With DFT-r2SCAN, we obtain for hexagonal yttrium vanadium tin germanide (YV6Sn2Ge4) [P6/mmm] a field gradient Vzz (Sn) of 4.48 ×10²¹ V/m² and a field gradient's asymmetry (Sn) of 0.00.
With DFT-r2SCAN, we obtain for monoclinic barium molybdenum nitride (Ba2Mo2N5) [C2/m] a wavelength (dip in reflectance) of 430 nm and a reflectance (dip in reflectance) of 26 %.
With r2SCAN+rVV10 shifted to the HSE06 gap, we obtain for monoclinic NaZnAsS3 [P21/m] a refractive index at long wavelengths of 2.67, an electronic permittivity of 7.13, a refractive index at 589 nm of 3.04, a birefringence at long wavelengths of 0.453, a birefringence at 589 nm of 0.749 and an onset of direct absorption at 1 per μm of 2.18 eV.
Calculations on cubic YMgPdIn intermetallic [F-43m] with DFT-r2SCAN yield a shear modulus of 18.1 GPa, a Young's modulus of 50.4 GPa, a Poisson ratio of 0.39, a density of 6.53 g/cm³, a hydrostatic bulk modulus of 75.8 GPa and a universal anisotropy index of 0.44.
Calculations on monoclinic TaNb4Pt intermetallic [P21/m] with DFT-r2SCAN yield a colour CIELAB (L*) of 84, a colour CIELAB (a*) of 0.00, a colour CIELAB (b*) of 6 and a colour CIELAB (C*) of 6.
With DFT-r2SCAN, we obtain for BiCuW2O8 [P-1] an electron density of states mass of 3.4 m_e, an effective density of conduction states at 300 K of 1.6e+20 per cm³, a distance to the next conduction band of 0.33 eV, a hole mass of 4.8 m_e, a hole density of states mass of 6.3 m_e and an effective density of valence states at 300 K of 3.9e+20 per cm³.
Calculations on BaAl2S4 [I422] with DFT-HSE06 yield a theoretical band gap of 4.93 eV. Experiment gives BaAl2S4 (cubic, Pa-3) a band gap of 4.1 eV.
With DFT-r2SCAN, we obtain for cubic La4MgIn12 intermetallic [Im-3m] a volume of 27.0 Å³/atom.
With DFT-r2SCAN, we obtain for orthorhombic La3Cu2Al2 intermetallic [Immm] a reflectance (450 nm) of 54 %, a reflectance (550 nm) of 58 %, a reflectance (633 nm) of 59 % and a reflectance (650 nm) of 60 %.
Calculations on orthorhombic Cu2TiSn intermetallic [Pmmn] with DFT-r2SCAN yield a wavelength (dip in reflectance) of 470 nm and a reflectance (dip in reflectance) of 39 %.
Calculations on RbPdH3 [P63/mmc] with DFT-r2SCAN yield a field gradient Vzz (Rb) of 4.86 ×10²¹ V/m², a field gradient's asymmetry (Rb) of 0.00, a quadrupole coupling size (Rb) of 15.7 MHz, a highest NQR line (Rb) of 7.85 MHz, a field gradient Vzz (Pd) of -8.96 ×10²¹ V/m² and a field gradient's asymmetry (Pd) of 0.00.
With DFT-r2SCAN, we obtain for orthorhombic Nb12PdIn3 intermetallic [Pmmm] an interband ε2 (3 eV) of 18 and an interband ε2 (5 eV) of 9.6.